DFT results

With DFT-HSE06, we obtain for the point defect Sb(Sn) in D019 Ni3Sn (1 in every 6 substituted) (remark: doubtful: it includes the strain energy of another functional's geometry) a ΔE_sub of -0.05 eV. With SCAN+rVV10, we obtain for the point defect Bi(Sn) in Pb3SnS4 (Pm) (1 in every 4 substituted) (remark: doubtful: it includes the strain energy of another functional's geometry) a ΔE_sub of 0.88 eV. Calculations on the point defect Ga(Si) in MoIrSi (Pnma) (1 in every 8 substituted) with DFT (LDA) (remark: doubtful: it includes the strain energy of another functional's geometry) yield a ΔE_sub of 1.57 eV. With DFT-PBEsol, we obtain for the point defect Lu(Pd) in TaPd (P4/nmm) (1 in every 16 substituted) a ΔE_sub of 1.95 eV. Calculations on the point defect Ru(Cu) in rhombohedral β-CuCNS (1 in every 8 substituted) with r²SCAN+rVV10 yield a ΔE_sub of 2.34 eV. Calculations on Sb substituting for S (site 3 of 3) in Rb2Ag4S3 (C2/m) (1 in 12) with DFT-r2SCAN yield a ΔE_sub of 1.90 eV. Calculations on the point defect Zn(Al) in ScIn2AlN4 (P2/m) (1 in every 4 substituted) with SevenNet-0 (machine-learned potential) yield a ΔE_sub of 1.76 eV. With BEEF-vdW, we obtain for the point defect Na(Sr) (10-fold site) in Sr3TiO5 (I4/mcm) (1 in every 12 substituted) a ΔE_sub of 3.71 eV. Calculations on the point defect F(O) in Sr3CaIrO6 (R-3c) (1 in every 24 substituted) with vdW-DF-cx (remark: doubtful: it includes the strain energy of another functional's geometry) yield a ΔE_sub of -0.81 eV. With DFT-PBEsol, we obtain for the point defect Pd(Co) in Heusler MnCo2Si (Fm-3m) (1 in every 16 substituted) a ΔE_sub of 0.77 eV. Calculations on the point defect N(C) in Ti2GaC MAX phase (P6_3/mmc) (1 in every 8 substituted) with vdW-DF-cx (remark: doubtful: it includes the strain energy of another functional's geometry) yield a ΔE_sub of -2.71 eV. With DFT-r2SCAN, we obtain for the point defect Li(Au) in NbAu2 (Cmcm) (1 in every 24 substituted) a ΔE_sub of 0.19 eV. With DFT-r2SCAN, we obtain for the point defect Bi(Ge) in CdGeO3 perovskite (Pnma) (1 in every 8 substituted) a ΔE_sub of 3.46 eV. With DFT-PBEsol, we obtain for the point defect As(Al) in Pt3Al (P4/mbm) (1 in every 8 substituted) a ΔE_sub of 2.32 eV. Calculations on the point defect Au(Pt) in PtAg3 (Pm-3m) (1 in every 8 substituted) with DFT-r2SCAN yield a ΔE_sub of -0.29 eV. With DFT-r2SCAN, we obtain for Rh substituting for Ir (next to 10 Ir and 2 Ti) in TiIr7 (Fm-3m) (1 in 28) a ΔE_sub of -0.04 eV. Calculations on the point defect Bi(Ca) (9-fold site) in Ca3Mg2Cu2As4 (P-3m1) (1 in every 9 substituted) with DFT-r2SCAN yield a ΔE_sub of 4.21 eV. Calculations on Cl substituting for S in CsSnTe2S (P-1) (1 in 6) with PET-OMAD-S+D3(BJ) (machine-learned potential) yield a ΔE_sub of -0.57 eV. With DFT-HSE06, we obtain for the point defect Cr(Zr) in ZrNi2Si2 (I4/mmm) (1 in every 5 substituted) a ΔE_sub of 3.03 eV. With DFT-HSE06, we obtain for the point defect Si(Ga) in Sc4Pt3Ga (R-3m) (1 in every 4 substituted) a ΔE_sub of 0.21 eV. With DFT-HSE06, we obtain for the point defect Ge(In) (next to 1 As and 3 P) in In2Ga4PAs5 (P3m1) (1 in every 8 substituted) (remark: doubtful: it includes the strain energy of another functional's geometry) a ΔE_sub of 1.47 eV. With SevenNet-l3i5 (machine-learned potential), we obtain for the point defect Hf(Zr) in Zr2FeAl3 (R-3m) (1 in every 8 substituted) a ΔE_sub of 0.09 eV. With r²SCAN+rVV10, we obtain for Mo substituting for Hf in Hf2Zr3CrN6 (P-3m1) (1 in 6) (remark: doubtful: it includes the strain energy of another functional's geometry) a ΔE_sub of 2.93 eV. With DFT-r2SCAN, we obtain for the point defect Cu(Cr) (site 1 of 2) in Cr3C2 (Cmcm) (1 in every 18 substituted) a ΔE_sub of 1.86 eV.